At the LAK on r²SCAN geometries level, an O atom (bonded to 3 In; 3.06 Å from the defect) at an O vacancy holding one H (charge -1; as H on metal; the missing O was bonded to 3 In; nearest metals In at 1.7 Å, In at 1.9 Å, In at 2.2 Å, In at 3.3 Å and In at 3.7 Å) in indium zinc oxide (amorphous, 2 In per 1 Zn) (remark: such values missed their lab check; a learned potential made the glass; it may ionize in a larger cell; metals trap two of the electrons, and in HSE06 such forms are almost never as stable as charge +1) shows a nuclear quadrupole coupling constant C_Q of ¹⁷O of -3.82 MHz.
According to HSE06 on r²SCAN geometries, an O atom (bonded to 3 Ga; 2.72 Å from the defect) at interstitial H (charge -1; as a hydroxyl; nearest metals Ga at 2.4 Å, Ga at 2.5 Å, Ga at 2.5 Å, Ga at 2.7 Å and Ga at 2.9 Å) in gallium zinc oxide (amorphous, 5 Ga per 1 Zn) (remark: such values missed their lab check; a learned potential made the glass; metals trap two of the electrons; includes a lasting rearrangement of the glass) has a nuclear quadrupole coupling constant C_Q of ¹⁷O of 5.80 MHz.
At the LAK on r²SCAN geometries level, an O atom (bonded to 3 Ga at 1.83 to 1.88 Å) in amorphous In-Ga-Zn-O (In:Ga:Zn = 3:2:1) (defect-free, quenched sample 8) (remark: such values missed their lab check; a learned potential made the glass) shows a nuclear quadrupole coupling constant C_Q of ¹⁷O of 5.26 MHz.
At the r2SCAN meta-GGA level, an O atom (bonded to 2 Ga and 2 Zn; 3.06 Å from the defect) at an O vacancy with one H 2.2 Å away (charge -1; as H on metal; the missing O was bonded to 2 Ga and 1 Zn; the metals nearest to the vacant site are Ga at 1.6 Å, Ga at 1.6 Å, Zn at 2.1 Å, Ga at 3.2 Å and Zn at 3.4 Å) in a-InGaZnO4 cooled at a rate of 3 × 10¹² K/s (remark: such values missed their lab check; a learned potential made the glass; metals trap two of the electrons, and in HSE06 such forms are almost never as stable as charge +1) shows a nuclear quadrupole coupling constant C_Q of ¹⁷O of 2.95 MHz and an asymmetry ηQ of the quadrupole coupling tensor of 0.45.
At the r²SCAN with semicore states level, an O atom (bonded to 1 In, 1 Ga and 1 Zn at 1.79 to 2.09 Å) in amorphous In-Ga-Zn oxide (In:Ga:Zn = 1:4:1) (defect-free, quenched sample 5) (remark: such values missed their lab check; a learned potential made the glass) shows a nuclear quadrupole coupling constant C_Q of ¹⁷O of 3.76 MHz.
According to r²SCAN with semicore states, an O atom (bonded to 3 In and 1 Ga at 1.88 to 2.42 Å) in amorphous In-Ga-Zn-O (In:Ga:Zn = 5:1:3) (defect-free, quenched sample 5) (remark: such values missed their lab check; a learned potential made the glass) has a nuclear quadrupole coupling constant C_Q of ¹⁷O of 2.85 MHz.
According to LAK on r²SCAN geometries, an O atom (neighbours Ga at 1.85 Å (which has 4 O), Zn at 2.04 Å (3 O), In at 2.18 Å (5 O), Zn at 2.43 Å (5 O); 3.59 Å from the defect) at an O vacancy with one H 3.5 Å away (charge -1; as H on metal; the missing O was bonded to 2 In and 1 Zn; the metals nearest to the vacant site are In at 1.6 Å, Zn at 1.7 Å, Zn at 1.8 Å, In at 3.6 Å and Zn at 4.0 Å) in amorphous In-Ga-Zn-O (In:Ga:Zn = 2:1:2) (remark: such values missed their lab check; a learned potential made the glass; metals trap two of the electrons, and in HSE06 such forms are almost never as stable as charge +1) has a nuclear quadrupole coupling constant C_Q of ¹⁷O of 3.47 MHz and an asymmetry ηQ of the quadrupole coupling tensor of 0.81.
At the r²SCAN with semicore states level, an O atom (bonded to 1 In and 3 Ga at 1.90 to 2.20 Å) in indium gallium oxide (amorphous, 1 In per 5 Ga) (defect-free, quenched sample 7) (remark: such values missed their lab check; a learned potential made the glass) shows a nuclear quadrupole coupling constant C_Q of ¹⁷O of 3.15 MHz.